Computed values

HSE06 hybrid DFT run on monoclinic HfO2 (space group P21/c), Mn on Hf's site, charge 0, spin 3/2, about C1 symmetry, nucleus: Mn with 6 O at 1.84 to 2.16 Å, part of the defect and with the most spin (remark: transition-metal guests' couplings missed their lab check; the orbital term is left out, and may be large) finished: ⁵⁵Mn principal hyperfine coupling constant of smallest magnitude = -115 MHz, intermediate-magnitude principal value of the ⁵⁵Mn hyperfine tensor = -128 MHz, ⁵⁵Mn hyperfine matrix eigenvalue with the largest absolute value = -132 MHz, core-polarisation part of the ⁵⁵Mn Fermi contact term = -267 MHz